{"formula": "bare Ge(100), with buckled dimers (p(2×2))", "case": "reaction MoO2Cl2 → MoO2Cl* + Cl* (dissociative adsorption), periodic surface cell, 1.28 nm²", "xc": "transition-state theory on HSE06-D3(BJ)//r²SCAN+rVV10", "remark": "r2SCAN+rVV10 missed its lab check on barriers", "log₁₀ of the first-order rate constant for reaction from the adsorbed state, in s⁻¹, at 100 °C": 9.7, "log₁₀ of the first-order rate constant for reaction from the adsorbed state, in s⁻¹, at 200 °C": 10.4, "log₁₀ of the first-order rate constant for reaction from the adsorbed state, in s⁻¹, at 300 °C": 10.8, "log₁₀ of the first-order rate constant for reaction from the adsorbed state, in s⁻¹, at 400 °C": 11.1}
{"formula": "o-HfO2 (Pca2₁, polar)", "case": "film orientation (011), biaxial strain +1%, switching mode uniform, path via tetragonal", "xc": "r²SCAN+rVV10", "remark": "this method missed its lab check; the tetragonal structure is no minimum here, so the path may pass by others; real films switch at far lower fields", "Ec,int from the path's maximum slope, forward direction [MV/cm]": 18.5, "Ec (intrinsic, max. path slope, backward) [MV/cm]": 18.5}
{"formula": "(101) face of α-cristobalite (SiO2) bearing 4.9 single silanols (≡Si–OH) per square nanometre", "case": "reaction O-WF5* + H → O-WF4* + HF (ligand's removal by a hydrogen atom; following O-H* + WF6 → O-WF5* + HF; the grafted W is bonded to one O of the surface), slab area 1.63 nm² per cell", "xc": "RPBE//r²SCAN+rVV10", "remark": "not checked against measurements", "ΔE_rxn (separated reactants → separated products) [eV]": -0.82, "energy of reaction ΔEr at the most favourable site studied (reactants and products both separated) [eV]": -0.78, "energy change on going from infinitely separated reactants to surface-bound products, before any desorb [eV]": -0.87, "energy cost of releasing the product molecule from the surface into the gas phase [eV]": 0.05}
{"formula": "low-density a-InGaZnO4 (ρ = 5.53 g/cm³)", "case": "Zn atom (bonded to 4 O; to 5 O without the defect; 3.42 Å from the defect) at an O vacancy holding one H (charge -1; as H on metal; the missing O was bonded to 2 In, 1 Ga and 1 Zn; nearest metals Zn at 1.6 Å, In at 2.0 Å, In at 2.7 Å, Ga at 3.3 Å and Zn at 3.4 Å)", "xc": "LAK on r²SCAN geometries", "remark": "such values missed their lab check; a learned potential made the glass; metals trap two of the electrons, and in HSE06 such forms are almost never as stable as charge +1; includes a lasting rearrangement of the glass; the sign means little, as η is near 1", "⁶⁷Zn NQCC (C_Q) [MHz]": -21.0}
{"formula": "Ru interstitial in a-Ru50Ti50", "case": "inserted into the largest voids, then relaxed, average over sites", "xc": "RPBE on r²SCAN geometries", "remark": "not checked against measurements; a learned potential made the glass; some hops don't start from their lowest state; the glass settled further at some sites; some hops end in hardly any well", "dissolution energy at the saddle point of the lowest-barrier hop, relative to bulk Ru [eV]": 0.67}
{"formula": "AlMe2Cl adsorbed on bare diamond(100), with symmetric dimers (2×1)", "case": "undissociated, 0.99 molecules/nm²", "xc": "ωB97M-V//r²SCAN+rVV10", "remark": "the same calculation in r2SCAN+rVV10 missed its lab check; partly dissociated, with a bond stretched by over 18%; counts from the monomer, though the vapour can be largely dimers; at best metastable, as a reacted form is lower in r2SCAN+rVV10", "binding energy to the surface (negative if bound) [eV]": -1.25}
{"formula": "fluorite AuAl2(110) slab carrying one C adatom per surface supercell", "case": "in-plane cell area 153 Å²", "xc": "r²SCAN + Boltzmann transport", "remark": "this method missed its lab check on pure metals; the bare face reconstructs in this cell", "diffusivity of surface scattering, 1 - p (0 if perfectly specular)": 0.757, "dρ/d(1/t) per surface in the thick-film limit, averaged over transport directions [μΩ cm nm]": 13.45, "(ρ − ρ_bulk)·d per surface of a thick film, current parallel to [1-10] [μΩ cm nm]": 14.23, "(ρ − ρ_bulk)·d per surface of a thick film, current parallel to [001] [μΩ cm nm]": 12.68, "diffuse-scattering cross-section of a single defect [Å²]": 72.5, "defect-induced increase in the resistivity-thickness product, scaled to a defect density of 1 nm⁻² [μΩ cm nm]": 12.88}
{"formula": "amorphous In-Ga-Zn oxide (In:Ga:Zn = 1:1:2)", "case": "Zn atom (bonded to 4 O; 2.74 Å from the defect) at interstitial H (charge -1; as H on metal; nearest metals Zn at 1.7 Å, Zn at 1.9 Å, In at 2.2 Å, Zn at 2.7 Å and Ga at 3.5 Å)", "xc": "LAK on r²SCAN geometries", "remark": "such values missed their lab check; a learned potential made the glass; usually not the lowest form at this charge", "⁶⁷Zn NQCC (C_Q) [MHz]": 25.1}
{"formula": "RhSn4", "sg": "I41/acd, tetragonal", "case": "r2SCAN-relaxed structure", "xc": "r²SCAN + Boltzmann transport with a constant mean free path", "remark": "not checked against measurements", "orbital MR (B ⊥ I, Bλ = 100 T nm, three-axis average) [%]": 7.1, "orbital MR (B ⊥ I, Bλ = 1000 T nm, three-axis average) [%]": 100, "orbital contribution to the longitudinal magnetoresistance at Bλ = 100 T nm, averaged over x, y and z [%]": 2.8, "orbital contribution to the longitudinal magnetoresistance at Bλ = 1000 T nm, averaged over x, y and z [%]": 32}
{"formula": "diamond cubic silicon", "sg": "Fd-3m, cubic", "case": "nitrogen at an interstitial site, charge 0, spin 1/2, about Cs symmetry, nucleus: Si with 1 N at 1.77 Å and 3 Si at 2.33 to 2.46 Å, 3.01 Å from the atom with the most spin", "xc": "HSE06", "remark": "the isotropic part lacks core polarization", "²⁹Si Fermi contact term [MHz]": -54.8, "anisotropic HF interaction constant b for ²⁹Si (defined by A∥ = a + 2b) [MHz]": -1.47}
{"formula": "elementary step SiH2CH3* → CH3* + SiH2* on the Ru/Si-terminated (110) surface of RuSi in the CsCl structure type", "xc": "RPBE//rev-vdW-DF2", "Ea from the adsorbed reactant [eV]": 1.33}
{"formula": "decomposition of surface-bound Ir(CH2CHCHCH2) to surface-bound Ir(CH2CHCCH2) and hydrogen adatom on Ir(111)", "xc": "optB88-vdW//rev-vdW-DF2", "remark": "this method puts whole depositions too far uphill", "surface reaction energy ΔE, each adsorbate in its own cell [eV]": 0.24}
{"formula": "clean AlN(10-10)", "case": "surface Al atom (bonded to 3 N, and to C of the adsorbate; 0.1 Å above the adsorbate-free surface's top heavy atom; one of 2 alike) beside reacted GaMe3 (split into CH3Ga (on Al and N) and 2 × CH3 (on Al)), θ = 1.08 nm⁻²", "xc": "PBEsol ΔSCF on r²SCAN+rVV10 geometries", "remark": "its lab check passed, but had no case like this; other products may be lower", "aluminum 2p3/2 core-electron binding energy shift (ΔCEBE) from the same level in the substrate [eV]": -0.04}
{"formula": "tetragonal PbTiO3", "sg": "P4mm", "case": "Cu on Pb's site, with the pure elements as reservoirs", "xc": "r²SCAN with HSE06 band edges", "remark": "not checked against measurements", "ΔHf (EF = E_VBM + Eg/2) [eV]": 1.81, "ground-state defect charge for EF − EV = Eg/2 [e]": 0.00}
{"formula": "Mg-W co-doped wurtzite AlN with 12.5% Mg and 4.17% W on the cation sites", "case": "zero pressure, one Al40Mg6W2N48 SQS", "xc": "r2SCAN", "remark": "the same calculation in r2SCAN+rVV10 missed its lab check", "thickness coupling coefficient kt² [%]": 10.1}
{"formula": "post-reaction complex for the gas-phase ligand metathesis MoCl4 + AlH(CH3)2 → MoHCl3 + Al(CH3)2Cl", "case": "triplet spin state", "xc": "ωB97X-D3(BJ)", "r(Mo–Cl) of the scissile bond [Å]": 2.52, "Mayer bond order of the Mo–Cl bond broken in the reaction": 0.55, "r(Al–H) of the scissile bond [Å]": 3.63, "Mayer bond order of the Al–H bond broken in the reaction": 0.00, "r(Mo–H) for the bond made in the reaction [Å]": 1.65, "Mo-H Mayer bond order (bond formed by the reaction)": 0.98}